CsSb2Se4 (space group C2/m, no. 12) was studied in r2SCAN meta-GGA, where its formation energy equals -0.51 eV per atom.